First-principles data

Formula & Space group & System & Method & Result \\
\hline
SrRhGa & P4/nmm & +1.5% biaxial strain in the (001) plane & r2SCAN+SOC & electronic DOS in a window of about ±0.2 eV centered on the Fermi energy 0.221 states/eV per atom; energy difference ΔE with respect to the unstrained lattice 3.929 meV per atom; ⟨σ_∥⟩ (tension positive) 1.916 GPa \\
Ta5Sc & #189 & - & DFT (LDA) & electronic DOS in a window of about ±0.2 eV centered on the Fermi energy 1.236 states/eV per atom \\
Mg2Hg2Sr & #139 & - & PBEsol+D3(BJ) & electronic DOS in a window of about ±0.2 eV centered on the Fermi energy 0.547 states/eV per atom \\
In2Au2Co & #156 & - & r2SCAN+SOC & electronic DOS in a window of about ±0.2 eV centered on the Fermi energy 0.496 states/eV per atom; maximum spin magnetic moment on a single atom 1.642 μ_B; maximum magnitude of the site-projected orbital moment 0.078 μ_B \\